Crystal & Theory & Remark & Interlayer hopping barrier E_a, upper step edge → lower terrace [eV] & Step-down diffusion barrier via atomic exchange, relative to the upper-edge site [eV] \\
\hline
a single Rh adatom at an A step (with a square microfacet), with Mg in every second site of its edge, of Rh(111) & r2SCAN+rVV10 & this method missed its lab check on barriers; the adatom is metastable, as it's lower once it enters or rearranges the surface; the program warned about an electronic state; the slab's magnetism may be an artefact; the added element's arrangement is assumed & 1.118 & 0.185 \\